Simulation summary

InGa2Al3Se3S3 (P31m) was studied in rVV10, where its K_0 equals 32 GPa.
tetragonal CrCu3As2 (P-4m2) was studied in DFT-LDA (remark: doubtful), where its volume per atom equals 13.2 Å^3/atom.
orthorhombic gallium monosulfide (Pnnm) (uniaxial [100] strain of -1%) was studied in DFT (PBEsol), where its elastic strain energy equals -0.010 meV per atom and its uniaxial normal stress (compression negative) equals 0.007 GPa.
IrTeCl (P3m1) was studied in rMGGAC, where its electron effective mass m* equals 0.89 m_0.